DFT results

We ran HSE06 on rhombohedral Ta₂Nb₂V₃C₇ [No. 166] and found that its density of states within about 0.4 eV of the Fermi level is 0.347 states/eV per atom.

We ran HISS on monoclinic Nb₂Pt₂S₇Br [No. 8] (close pair) (remark: doubtful: the average over energy may be far from the value at the Fermi level itself, and can even change the other way) and found that its density of states within about 0.4 eV of the Fermi level is 0.231 states/eV per atom.

We ran PBEsol+D3(BJ) on a neutral P vacancy (site 2 of 2) in KNaMg2P2 [P4mm] (24-atom cell, from the pure elements) (remark: doubtful: it includes the strain energy of another functional's geometry) and found that its formation energy is 3.8 eV.

We ran PBEsol on the point defect O_N (site 2 of 3) in rhombohedral GaAl₅N₅P [No. 146] (1 in 10) and found that its computed widest gap near the Fermi level is 1.120 eV and its computed gap between filled and empty levels is 0.145 eV.

When orthorhombic Ti₃Ir₂NiGaSi₂ [No. 38] is calculated with PBEsol, the bulk modulus is 205 GPa.

We ran optB88-vdW on the (001) tetragonal La₅PSe₄ surface [No. 139] (15.0 Å film) and found that its work function is 2.6 eV.

When the (101) surface of CuAlSe2 [P42/m] (12.5 Å film) is calculated with HSE12, the electron affinity is 3.2 eV.

We ran MACE-MPA-0+D3(BJ) (machine-learned potential) on orthorhombic KLiO [No. 64] and found that its formation energy is -1.6 eV per atom.

We ran HSE06 on Ruddlesden–Popper antiperovskite Li₇O₂Br₃ and found that its computed widest gap near the Fermi level is 5.952 eV and its computed gap between filled and empty levels is 5.952 eV.

When monoclinic Co₄Ag₄CuRu₃ [No. 8] is calculated with HSE06, the density of states within about 0.4 eV of the Fermi level is 0.384 states/eV per atom, the spin polarisation near the Fermi level is -28.34 % and the largest spin moment on one atom is 2.403 μB.

We ran HISS on monoclinic La₂Rh₂Zn [No. 15] and found that its density of states within about 0.2 eV of the Fermi level is 0.411 states/eV per atom.

When the (110) cubic YPdAuIn surface [No. 216] (7.2 Å film) is calculated with vdW-DF3-opt2, the density of states within about 0.2 eV of the Fermi level is 0.484 states/eV per atom.

We ran vdW-DF2 on the (11-20) rhombohedral Ru₃RhCo₃ surface [No. 160] (6.5 Å film) and found that its computed band gap is 0.0 eV.

When orthorhombic Co₂PtNi₃ [No. 38] is calculated with EAM (force field), the volume is 11 Å³ per atom.

When the neutral point defect Ni_Sc (next to 12 Ni and 4 Sc) in rhombohedral Sc₃Ni₈In [No. 160] (36-atom cell) is calculated with HISS (remark: doubtful: the average over energy may be far from the value at the Fermi level itself, and can even change the other way), the density of states within about 0.4 eV of the Fermi level is 0.471 states/eV per atom.

We ran PBEsol on the neutral point defect V_Cd (site 1 of 2) in rhombohedral ordered Mg₀.₅Cd₀.₅S [No. 160] (32-atom cell) (remark: doubtful: the moment doesn't fit the electron count, so bands are partly filled on this k-mesh) and found that its net spin moment of the cell is 0.938 μB and its largest spin moment on one atom is 0.228 μB.

We ran HSE06 on the (100) orthorhombic Hf₂B₃ surface [No. 63] (3.4 Å film) and found that its density of states within about 0.2 eV of the Fermi level is 0.309 states/eV per atom.

When tetragonal La₂Pt₂Pd₄B [No. 139] is calculated with MVS, the density of states within about 0.4 eV of the Fermi level is 0.341 states/eV per atom.

When Ni substituting for Co in Ta2Co [I4/mcm] (1 in 8) is calculated with LDA (remark: doubtful: it includes the strain energy of another functional's geometry), the substitution energy is 0.1 eV.

When the point defect Co_Ti (12-fold site) in tetragonal Ti₅Te₄ [No. 87] (10% Co) is calculated with PBEsol, the lattice constant a is 9.960 Å, the lattice constant c is 3.709 Å and the change in volume per atom is -1.014 %.

When orthorhombic HfTa₂Zr₃GaBi₂ [No. 38] is calculated with AM05, the volume is 21 Å³ per atom.

When monoclinic TiRh₂Co [No. 12] is calculated with PET-OMat-S (machine-learned potential), the shear modulus (Hill average) is 107.2 GPa, the Young's modulus (Hill average) is 270.8 GPa, the elastic constant C11 is 276.9 GPa, the elastic constant C12 is 124.2 GPa, the elastic constant C13 is 159.4 GPa and the elastic constant C33 is 282.4 GPa.

When a neutral O vacancy (site 1 of 2) in LiGaMn2O6 [R3] (40-atom cell, from the pure elements) is calculated with r2SCAN+rVV10 (remark: doubtful: it includes the strain energy of another functional's geometry), the formation energy is 4.0 eV.

When rhombohedral BaMg₂P₂O₈ [No. 148] is calculated with SevenNet-l3i5 (machine-learned potential), the shear modulus (Hill average) is 47.56 GPa, the Young's modulus (Hill average) is 116.3 GPa, the elastic constant C11 is 192.7 GPa, the elastic constant C12 is 62.40 GPa, the elastic constant C13 is 33.55 GPa and the elastic constant C33 is 71.45 GPa.